r2SCAN meta-GGA predicts that the (010) surface of NaLi15Ta16O48 (P-1) has a surface energy γ of 1.02 J m⁻².

the study of a defect (r2SCAN, against HSE06's band edges) predicts that germanium on the arsenic site (Ge_As) in As₃Mg₂PSi₂ (#5) has a formation energy of the defect with the Fermi level at mid-gap, under growth conditions that favour it of 1.38 eV and a mid-gap defect formation energy minimised over sites and allowed chemical potentials of 1.38 eV.

the study of a defect (r2SCAN, against HSE06's band edges, with one trapped carrier's self-interaction removed) predicts that the sodium interstitial (Naᵢ) in B₆CaO₁₈SnSr₆ (#148) has a formation energy of the defect with the Fermi level at mid-gap, under growth conditions that favour it of 1.93 eV and an interstitial formation energy at mid-gap (elemental reference) of 0.53 eV.

r2SCAN meta-GGA gives TiTe7Se8O32 (P1) an ε∞ (r2SCAN) of 4.17.

HSE06 hybrid DFT gives CaCrLaMoO₆ (#7) a calculated direct band gap of 1.57 eV.

r2SCAN meta-GGA predicts that D03 Fe3Co (Fm-3m) has a mean atomic volume of 11.4 Å^3/atom.

r2SCAN meta-GGA predicts that the (101̄1) facet of GdLaO₂ (#166) has a work function of 2.58 eV.

the study of a defect (r2SCAN, against HSE06's band edges) predicts that zirconium on the tin site (Zr_Sn) in As₄Be₂SiSn (#82) has a formation energy of the defect with the Fermi level at mid-gap, under growth conditions that favour it of 1.72 eV and a mid-gap defect formation energy minimised over sites and allowed chemical potentials of 1.72 eV.

r2SCAN meta-GGA gives the (110) facet of AgBHg₂S₄ (#31) an ionisation energy of 5.97 eV.

HSE06 hybrid DFT predicts that B₃LaO₁₀Sr₄ (#8) has a calculated direct band gap of 5.78 eV.

r2SCAN meta-GGA predicts that Al₄HfNi₂Zn (#139) has a shear modulus of 87 GPa and a Young's modulus E of 215 GPa.

r2SCAN+rVV10 predicts that Cu₂S₂SeSn (#44) has a magnetic moment per atom of 0.00 μ_B/atom.